First-principles data

Task: estimate the optB88-vdW//rev-vdW-DF2 result for the surface reaction NO* → N* + O* on the Hf/N-terminated HfN(100) surface (remark: not checked against measurements).
Answer: reaction energy (each species adsorbed separately) -1.41 eV

Task: estimate the rev-vdW-DF2//r²SCAN+rVV10 result for the etch step (*Si)(*SiF)SiF2 + H(g) → (*SiF)SiHF2 + *Si• (H• breaking the Si-Si back bond; once the site has reacted with 1 F2) on Si(110), with one F on each top Si atom (1.25 nm² cell) (remark: not checked against measurements).
Answer: reaction energy (from the separated reactants to the product) -2.05 eV

Q: What does ωB97M-V//r²SCAN+rVV10 give for the ligand transfer F* + SiCl2(CH3)2 → Cl* + SiFCl(CH3)2, which hands Cl to a top Pb atom (originally bonded to 7 F) on (111)-oriented β-PbF2 surface (in-plane supercell area: 1.35 nm2) (remark: not checked against measurements; may include a rearrangement of the surface)?
A: The reaction energy (from the separated reactants to the separated products) is -0.89 eV.

Task: estimate the RPBE//r²SCAN+rVV10 result for the etch step (*Ge)GeCl3 + *Ge-Cl → *Ge + *Ge + GeCl4(g) (GeCl4 leaving, with a neighbour's Cl; once the site has reacted with 2 Cl2) on Si0.5Ge0.5(100)-(2×1), with one Cl on each dimer atom (at a site where one Ge atom starts bonded to Cl at 2.17, Cl at 2.17, Cl at 2.18, Ge at 2.57 Å, 1.22 nm² cell) (remark: not checked against measurements; includes the strain of a crowded layer; one random arrangement of the alloy).
Answer: reaction energy (to the adsorbed products, before desorption) -2.50 eV

Task: estimate the rev-vdW-DF2 result for the elementary step *SiCl3N(CH3)2 → *SiCl2N(CH3)2 + *Cl on the Ni/Si-terminated (010) facet of NiSi in the cell setting with b < a < c (remark: not checked against measurements).
Answer: reaction energy (each species adsorbed separately) -1.43 eV

Task: estimate the RPBE//rev-vdW-DF2 result for MoBr4* + SiI3* → MoBr3* + SiBrI3* on Si-terminated h-MoSi2(10-11) (remark: this method puts whole depositions too far uphill; the surface itself rearranges; an adsorbate has partly split).
Answer: reaction energy (each species adsorbed separately) 0.18 eV

Q: What does rev-vdW-DF2//r²SCAN+rVV10 give for the reaction Br* + H* → HBr(g) (recombinative desorption) at two neighbouring top atoms (Ge-Br and Sn-H) on otherwise H-covered Ge(111) (1.25 nm² cell) (remark: not checked against measurements)?
A: The reaction energy (to the separated products) is 1.71 eV.

Task: estimate the RPBE//rev-vdW-DF2 result for CHCHC* → CHC* + CH* on Ir(211) precovered with 5.5 O atoms/nm² (periodic surface cell of 1.09 square nanometres) (remark: not checked against measurements).
Answer: reaction energy (each species adsorbed separately) -0.52 eV

Task: estimate the RPBE//rev-vdW-DF2 result for the reaction N2* → 2 N* on Al/Cu-terminated θ-CuAl2(101) (remark: not checked against measurements; the surface itself rearranges).
Answer: reaction energy (each species adsorbed separately) -1.37 eV

Task: estimate the r²SCAN+rVV10 result for the reaction Ge-Ge + H2 → Ge-H + H-Ge of one molecule with one Ge-Ge bond in non-crystalline GeSe (at one 2.5 Å bond picked for a low product, with the attacked Ge bonded to 3 Se and 1 Ge, and the leaving Ge to 4 Ge at angles of 82°, 107° and 112° to the bond) (remark: this method missed its lab check on reaction energies; a learned potential made the glass).
Answer: reaction energy (from the free gas and the empty glass, negative if favourable) 0.21 eV

Q: What does RPBE//rev-vdW-DF2 give for Rh(100): cyclo[C(CHCH3)CHCHCHCH]* → cyclo[C(CHCH2)CHCHCHCH]* + H* (remark: not checked against measurements)?
A: The reaction energy (each species adsorbed separately) is -0.12 eV.

Task: estimate the r²SCAN+rVV10//rev-vdW-DF2 result for the conversion of Ni(CH3CH(CH3)NC(CH3)NC(CH3)CH3) to Ni plus CH3CH(CH3)NC(CH3)NC(CH3)CH3 (all adsorbed) on a NiAl(100) slab terminated by Al atoms (remark: this method puts whole depositions too far uphill).
Answer: reaction energy (each species adsorbed separately) -0.11 eV

Task: estimate the RPBE//rev-vdW-DF2 result for SiH3Cl* → SiH3* + Cl* over Si-terminated CoSi2(111) in the presence of 1.8 PF3 per nm² (periodic surface cell of 1.12 square nanometres) (remark: not checked against measurements).
Answer: reaction energy (each species adsorbed separately) -0.38 eV

Task: estimate the r²SCAN+rVV10//rev-vdW-DF2 result for CH3CH2OH* → CH2CH2OH* + H* on Ru(0001) precovered with 4.9 C2H5/nm² (periodic surface cell of 1.02 square nanometres) (remark: not checked against measurements; the layer has a lower arrangement that the search missed; the search may have missed a lower arrangement of the layer).
Answer: reaction energy (each species adsorbed separately) 0.08 eV

Q: What does rev-vdW-DF2 give for the reaction CH3C* → CH3* + C* on Si-terminated HfSi(210) (axes b < c < a) (remark: not checked against measurements; the surface itself rearranges)?
A: The reaction energy (each species adsorbed separately) is 0.94 eV.

Task: estimate the rev-vdW-DF2//r²SCAN+rVV10 result for the reaction WF5* → WF4* + F* (further dissociation; following WF6 → WF5* + F*; the grafted W is bonded to three N of the surface) on adsorbate-free β-Si3N4(0001) (1.50 nm² simulation cell) (remark: not checked against measurements; the starting surface has a lower form).
Answer: reaction energy -1.91 eV and reaction energy (to the product, at the best site found) -2.07 eV

Q: What does PBE0-D3(BJ) on r²SCAN+rVV10 geometries give for the reaction C=C + HCl → C(Cl)-CH of one molecule with one C=C bond in hydrogenated amorphous carbon (a-C:H) with 36% H (modelled as C96H54) (lowest found in a search over such bonds) (remark: the same calculation in r2SCAN+rVV10 missed its lab check on reaction energies; the glass is a bond-switching model)?
A: The reaction energy (from the free gas and the empty glass, negative if favourable) is -1.70 eV.

Q: What does rev-vdW-DF2 give for the SiICH3* fragmentation step giving CH3* + SiI* on a Ti5Si3(0001) slab with an Si/Ti mixed termination (remark: not checked against measurements; the program warned about an electronic state)?
A: The reaction energy (each species adsorbed separately) is -0.31 eV.

Task: estimate the rev-vdW-DF2 on r²SCAN+rVV10 geometries result for the reaction Mg-O + HF → Mg-F + H-O of one molecule with one Mg-O bond in amorphous CaMgSi2O6 (lowest found in a search over such bonds) (remark: the same calculation in r2SCAN+rVV10 missed its lab check on reaction energies; a learned potential made the glass; the search is unsure in glasses with a metal; the attacked bond doesn't fully break).
Answer: reaction energy (from the free gas and the empty glass, negative if favourable) -1.57 eV

Task: estimate the RPBE//rev-vdW-DF2 result for SiH2I2* → SiH2I* + I* on Co/Si-terminated CoSi(100) with 5.1 I/nm² preadsorbed (periodic surface cell of 1.17 square nanometres) (remark: not checked against measurements; it may split as it lands; the layer rearranges into a higher form than its reference, and a lower one may exist; the search may have missed a lower arrangement of the layer).
Answer: reaction energy (each species adsorbed separately) 2.28 eV

Q: What does rev-vdW-DF2 on r²SCAN+rVV10 geometries give for the reaction Si-N + CH3OH → Si-OCH3 + H-N of one molecule with one Si-N bond in H-containing amorphous SiBCN (8 at.% H, simulated as Si28B24N54C8H10) (at a typical 1.75 Å bond making Si–N–Si angles of 99° and 125°, target Si bonded to 4 N, leaving N to 3 Si) (remark: the same calculation in r2SCAN+rVV10 missed its lab check on reaction energies; the glass is a bond-switching model; other bonds change too; this glass's gap and easiest reactions may be those of defects; the attacked bond doesn't fully break)?
A: The reaction energy (from the free gas and the empty glass, negative if favourable) is 2.72 eV.

Q: What does HSE06-D3(BJ)//r²SCAN+rVV10 give for the reaction O-H* + O-Ti(OMe)3* → (O)2Ti(OMe)2* + MeOH (later ligand exchange; following O-H* + Ti(OMe)4 → O-Ti(OMe)3* + MeOH; the grafted Ti is bonded to one O and one OH of the surface) on anatase TiO2(001) surface hydroxylated with 4.7 singly coordinated (terminal) OH per nm² (1.28 nm² simulation cell) (remark: not checked against measurements)?
A: The reaction energy (to the separated products, at the best site found) is 0.68 eV.

Q: What does r²SCAN+rVV10//rev-vdW-DF2 give for the decomposition of chemisorbed or physisorbed CH3C(C)C(CH)CH3 to surface-bound CH3C(C)C(C)CH3 and H on Al/Ru-terminated RuAl(110) (remark: not checked against measurements; the slab's lower magnetic state isn't used)?
A: The reaction energy (each species adsorbed separately) is -0.46 eV.

Q: What does rev-vdW-DF2 give for the surface reaction W(C2H5)F_ads → WF_ads + C2H5_ads over W(110) (remark: this method puts whole depositions too far uphill)?
A: The reaction energy (each species adsorbed separately) is -0.07 eV.